Crystal  Space group  System  Functional  Remark  Result  expt.
NaSbSe2  Pmmn  -  PBEsol  doubtful: the gap is so narrow that the bands may be crossed or inverted  computed E$_{gap}$ 0.1 eV  NaSbSe2 (Fm-3m): band gap = 1.3 eV (298 K, approximate)
CuGaO2  P3m1  -  r2SCAN  doubtful  D(E) averaged from about 0.4 eV below to about 0.4 eV above E$_{F}$ 0.320 states/eV per atom  -
ordered W$_{0.5}$Mo$_{0.5}$SeS  No. 187  (2+2) SL  rVV10  -  hole eff. mass (directional harmonic avg.) 0.800 m0; VRH shear modulus G 34.94 GPa; Young's modulus E in the Hill approximation 86.43 GPa; elastic constant C$_{11}$ 192.7 GPa; elastic constant C$_{12}$ 46.66 GPa; elastic constant C$_{13}$ 13.47 GPa  -
ordered InSe$_{0.5}$S$_{0.5}$  -  ultrathin sheet, bilayer, 0° twist, Se atop S  PBE+D3(BJ)  doubtful  electron affinity χ 4.8 eV  -
ordered Ba$_{0.5}$Sr$_{0.5}$Zr$_{0.5}$Ti$_{0.5}$O$_{3}$  No. 6  (1+1) SL  MACE-MPA-0 (machine-learned potential)  -  formation energy -3.3 eV atom⁻¹  -
WSeTe  -  ultrathin sheet, bilayer, 0° twist, Te atop W  PBE+D3(BJ)  -  bilayer E$_{bind}$ per unit area 0.563 J/m²  -
PbTiN$_{2}$  No. 46  -  PET-OMat-S (machine-learned potential)  -  formation energy -0.6 eV atom⁻¹  -
CuAuAgIn  No. 123  (2+2) SL  PBEsol  -  formation energy -0.1 eV atom⁻¹  -
InS  -  ultrathin sheet, bilayer, 0° twist, S atop S  MACE-MPA-0+D3(BJ) (machine-learned potential)  -  bilayer E$_{bind}$ per unit area 0.193 J/m²  -
ordered Sn$_{0.75}$Ge$_{0.25}$  No. 115  -  PET-MAD-S 1.6 (machine-learned potential)  -  cell volume per atom 32 A^3/atom  -
TiZrGe  No. 63  -  PET-OMAD-S (machine-learned potential)  -  formation energy -0.7 eV atom⁻¹  -
PtPdTe$_{2}$Se$_{2}$  No. 10  (1+1) SL  PBEsol  -  formation energy -0.4 eV atom⁻¹  -
MoS$_{2}$  -  ultrathin sheet, bilayer, 0° twist, S atop S  PBE+D3(BJ)  -  electron affinity χ 4.2 eV  -
Cu4TiS4  I-42m  -  r2SCAN  doubtful: it includes the strain energy of another functional's geometry  formation energy -0.7 eV atom⁻¹  -
SnSeTe  -  ultrathin sheet, 180°-twisted bilayer, Te-on-Se stacking  LDA (VWN)  -  D(E) averaged from about 0.2 eV below to about 0.2 eV above E$_{F}$ 0.422 states/eV per atom  -
MoTe$_{2}$  -  ultrathin sheet  rev-vdW-DF2  -  formation energy -0.2 eV atom⁻¹  -
MoVSe$_{4}$  No. 187  -  r2SCAN  -  net spin moment 0.2 μ_B/atom  -
WS$_{2}$  -  ultrathin sheet, 180°-twisted bilayer, S-on-S stacking  LDA  -  ionization potential (IP) 5.7 eV  -
ordered MgS$_{0.5}$Te$_{0.25}$Se$_{0.25}$  No. 160  (1+1) SL  SevenNet-0 (machine-learned potential)  -  cell volume per atom 27 A^3/atom  -
TiVGe$_{2}$Si$_{2}$  No. 22  (1+1) SL  optB88-vdW  -  D(E) averaged from about 0.4 eV below to about 0.4 eV above E$_{F}$ 0.417 states/eV per atom  -
ordered Si$_{0.5}$Ge$_{0.5}$  No. 187  -  PBEsol  -  computed E$_{gap}$ 0.3 eV  Si0.5Ge0.5 (alloy, amorphous): optical gap = 1.45 eV (film, hydrogenated a-Si,Ge:H, about 50 at.% Ge, glow discharge, Tauc plot)
Ta2CN  P-62m  1 + 1 superlattice  r2SCAN  -  D$_{calc}$ 13.63 g/cm3; mean NN distance 2.103 Å; cell parameter a 5.268 Å; unit cell dimension c 5.897 Å; average nearest-neighbor distance around N (CN = 5) 2.182 Å; average nearest-neighbor distance around C (CN = 5) 2.154 Å  -
Rh  Fm-3m  -  PBE  -  D$_{calc}$ 12.17 g/cm3; mean NN distance 2.708 Å; cell parameter a 3.830 Å; average nearest-neighbor distance around Rh (CN = 12) 2.708 Å  density = 12.44 g/cm³ (at STP), a = 3.8 Å (cubic close packed, electrolytically deposited)
LaYRh$_{2}$As$_{2}$  No. 25  (2+2) SL  PBEsol  -  computed E$_{gap}$ 0.0 eV  -
CrSe$_{2}$  -  ultrathin sheet, untwisted bilayer, Se over a subsurface Se site of the other layer  rVV10  -  net spin moment 0.7 μ_B/atom  -
In2Ga2SbAs3  R3m  -  HSE06  -  computed E$_{gap}$ 0.0 eV  -
ScGaAlBP$_{4}$  No. 1  (2+2) SL  PBE  -  average nearest-neighbor distance around Sc (CN = 4) 2.549 Å  -
ordered MnCuCdAl$_{0.5}$In$_{0.5}$  No. 99  (2+2) SL  LDA  doubtful: differences from other cells or methods may come from unequal k-meshes, smearings or other settings  net spin moment 0.7 μ_B/atom  -
ordered NaTa$_{0.5}$Nb$_{0.5}$O$_{3}$  No. 146  -  PBE  doubtful: the result may have an error that comes from the set-up or the analysis  electron effective mass m* 0.72 m0  -
YNiC$_{2}$  No. 38  -  r2SCAN+rVV10  -  computed E$_{gap}$ 0.0 eV  -
Ti2MoWSe8  P-6m2  1 + 1 superlattice  rev-vdW-DF2  -  cell volume per atom 21 A^3/atom  -
AgAu  No. 156  (4+4) SL  CHGNet 0.3.0 (machine-learned potential)  -  cell volume per atom 18 A^3/atom  -